Calculated properties

Sc₂AlSi₂ [Immm], v_Al×, 40-atom cell by GGA-PBEsol -> density of states within about 0.4 eV of the Fermi energy 0.518 states/eV per atom
Ti₅Zn₂Ga₅ [C2/m], v_Ti× (next to 6 Ga, 2 Ti and 4 Zn), 36-atom cell, from the pure elements by MACE-MPA-0 (machine-learned potential) -> defect formation energy 1.63 eV